crystal  system  theory  qB(reacting Hf, TS) [e]  qB(reacting Si, TS) [e]  qB(reacting N, TS) [e]  qB(reacting O, TS) [e]  qB(reacting H, TS) [e]
hydroxylated monoclinic HfO₂(1̄11) with 2.3 terminal and 2.3 bridging OH/nm²  reaction O-SiH2(NHtBu)* + H2O → O-SiH2(OH)* + tBuNH2 (co-reactant's ligand exchange; following O-H* + SiH2(NHtBu)2 → O-SiH2(NHtBu)* + tBuNH2; the grafted Si is bonded to two O of the surface), 1.31 nm² slab cell  r2SCAN+rVV10  2.72  3.08  -1.29  -1.34  0.61